First-principles data

- regular Si–O bond near the SiO2/Si0.75Ge0.25(001) interface, with the Si0.75Ge0.25 strained to Si, 0.8 Å into the amorphous SiO2 from interface 1, total charge 0, reaction: Si-O + H2O → Si-OH + H-O: RPBE + transition-state theory with a kT/h prefactor (remark: one path at one site in one model; the bonds that change differ from those named; not checked against measurements) lg(k_f/s⁻¹), ZPE-corrected, at 125 °C -10.9, lg(k_f/s⁻¹), ZPE-corrected, at 400 °C -1.0, log10 k_r (s⁻¹, ZPE-corrected, T = 125 °C) 7.9, log10 k_r (s⁻¹, ZPE-corrected, T = 400 °C) 10.2
- Si dangling bond (Si_2O≡Si•) near the interface of the HfO2/SiO2 stack with Si(001) (model 2), 0.5 Å into the Si from interface 1, the upper (001) face of Si against SiO2, total charge -1, reaction: Si-H + H in a bond of the channel → bare Si + H2: HISS + transition-state theory with a kT/h prefactor (remark: one path at one site in one model; the bonds that change differ from those named; an end point may not be fully relaxed; the reactants have a lower arrangement; the same calculation in HSE06 missed its lab check) lg(k_f/s⁻¹), ZPE-corrected, at 125 °C -3.3, lg(k_f/s⁻¹), ZPE-corrected, at 400 °C 3.6